| formula | space group | method | result |
|---|---|---|---|
| Cu2LaSb2O4Se2 | #139 | r2SCAN+rVV10 | imaginary part of the interband dielectric function at 0.5 eV 28; imaginary part of the interband dielectric function at 0.75 eV 4.2; imaginary part of the interband dielectric function at 1 eV 1.7; imaginary part of the interband dielectric function at 1.25 eV 2.3; imaginary part of the interband dielectric function at 1.5 eV 3.3; imaginary part of the interband dielectric function at 2 eV 3.8 |
| Al3Ni4Ta | #166 | r2SCAN | imaginary part of the interband dielectric function at 3 eV 14; imaginary part of the interband dielectric function at 5 eV 11 |
| B2 CuGd | - | r2SCAN | imaginary part of the interband dielectric function at 0.5 eV 23; imaginary part of the interband dielectric function at 0.75 eV 34; imaginary part of the interband dielectric function at 1 eV 44; imaginary part of the interband dielectric function at 1.25 eV 25; imaginary part of the interband dielectric function at 1.5 eV 15; imaginary part of the interband dielectric function at 2 eV 7.9 |
| ZnRh2Y | #123 | r2SCAN | imaginary part of the interband dielectric function at 0.5 eV 8.4; imaginary part of the interband dielectric function at 0.75 eV 20; imaginary part of the interband dielectric function at 1 eV 14; imaginary part of the interband dielectric function at 1.25 eV 15; imaginary part of the interband dielectric function at 1.5 eV 24; imaginary part of the interband dielectric function at 2 eV 17 |
| Ru2Ge | #62 | r2SCAN | imaginary part of the interband dielectric function at 0.5 eV 76; imaginary part of the interband dielectric function at 0.75 eV 59; imaginary part of the interband dielectric function at 1 eV 46; imaginary part of the interband dielectric function at 1.25 eV 45; imaginary part of the interband dielectric function at 1.5 eV 39; imaginary part of the interband dielectric function at 2 eV 33 |
| Os2YbLaSi2 | #99 | r2SCAN | imaginary part of the interband dielectric function at 3 eV 11; imaginary part of the interband dielectric function at 5 eV 8.6 |
| ScCo3Si7 | R-3c | r2SCAN | imaginary part of the interband dielectric function at 0.5 eV 9.4; imaginary part of the interband dielectric function at 0.75 eV 13; imaginary part of the interband dielectric function at 1 eV 25; imaginary part of the interband dielectric function at 1.25 eV 25; imaginary part of the interband dielectric function at 1.5 eV 19; imaginary part of the interband dielectric function at 2 eV 27 |
| GaMg2YGe2 | #26 | r2SCAN | imaginary part of the interband dielectric function at 3 eV 17; imaginary part of the interband dielectric function at 5 eV 7.4 |